H-transfer step from adsorbed Ru(C2H5) to the Ru(0001) surface, Ru(C2H5)* → Ru(C2H4)* + H*; harmonic transition-state theory on r2SCAN+rVV10//rev-vdW-DF2 (remark: the same calculation in rev-vdW-DF2 missed its lab check on barriers; the barrier may be too low, as DFT didn't follow the whole path); log10(kf/s⁻¹) at 200 °C 11.9; log10(kf/s⁻¹) at 300 °C 12.1; log10(kf/s⁻¹) at 400 °C 12.2; log10 of the reverse rate constant in s⁻¹ at 300 °C, per site at unit coverages 7.8
the reaction CH2NH2* → CHNH2* + H* on Mo(111); harmonic transition-state theory on RPBE//rev-vdW-DF2; log10(kf/s⁻¹) at 200 °C 7.1; log10(kf/s⁻¹) at 300 °C 8.1; log10(kf/s⁻¹) at 400 °C 8.9; log10 of the reverse rate constant in s⁻¹ at 300 °C, per site at unit coverages 7.1
reaction (Cp)* → cyclo[CCHCHCHCH]* + H* on Rh(111) precovered with 9.9 O per nm², in-plane cell area 1.01 nm²; harmonic transition-state theory on rev-vdW-DF2 (remark: this method missed its lab check on clean surfaces' barriers; the layer rearranges into a higher form than its reference, and a lower one may exist; the search may have missed a lower arrangement of the layer); log10(kf/s⁻¹) at 200 °C -1.5; log10(kf/s⁻¹) at 300 °C 1.2; log10(kf/s⁻¹) at 400 °C 3.1; log10 of the reverse rate constant in s⁻¹ at 300 °C, per site at unit coverages 10.8